Computed values

Formula & Case & Method & Remark & Result \\
\hline
As + Ru system (two neutral atoms in free space) & spin treatment: unrestricted, state: lowest found & scalar-relativistic Hartree-Fock & unlike r2SCAN's & 2M_S at R = 1.8 Å 5; 2M_S at R = 2 Å 5 \\
Sb + Au system (two neutral atoms in free space) & spin treatment: unrestricted, state: lowest found & scalar-relativistic r²SCAN & - & 2M_S at R = 0.4 Å 2; 2M_S at R = 0.45 Å 0.00; 2M_S at R = 0.5 Å 0.00; 2M_S at R = 0.6 Å 2; 2M_S at R = 0.7 Å 0.00; 2M_S at R = 0.8 Å 0.00 \\